DFT results

[band alignment (HSE06, as a correction to r2SCAN)] Zr3SiO8 in I-42m, (001) surface (remark: about 0.4 eV more on a face of like energy): conduction-band discontinuity ΔEC with respect to InP (HSE06 hybrid functional) = 1.18 eV, limiting energy barrier from InP at the lowest-energy facet with the HSE06 hybrid functional = 1.18 eV
[band alignment (HSE06, as a correction to r2SCAN)] La3YO6 in Ia-3, (111) surface, against: InP: conduction-band discontinuity ΔEC with respect to InP (HSE06 hybrid functional) = 2.82 eV, valence-band discontinuity ΔEv seen by holes from InP (HSE06 hybrid functional) = 0.38 eV, limiting energy barrier from InP at the lowest-energy facet with the HSE06 hybrid functional = 0.38 eV
[band alignment (HSE06, as a correction to r2SCAN+rVV10)] CsGdHgTe3 in Cmcm, (100) facet, against: InP (remark: a learned potential puts a cut that couldn't be used 0.06 J/m² lower): conduction-band discontinuity ΔEC with respect to InP (HSE06 hybrid functional) = 1.97 eV, valence-band discontinuity ΔEv seen by holes from InP (HSE06 hybrid functional) = -1.66 eV, lowest carrier injection barrier from InP calculated with the HSE06 hybrid functional = -1.66 eV
[band alignment (HSE06, as a correction to r2SCAN+U)] Pb2WO5 in C2/m, (11-1) facet: conduction-band discontinuity ΔEC with respect to InP (HSE06 hybrid functional) = 2.24 eV, valence-band discontinuity ΔEv seen by holes from InP (HSE06 hybrid functional) = 0.40 eV, limiting energy barrier from InP at the lowest-energy facet with the HSE06 hybrid functional = 0.40 eV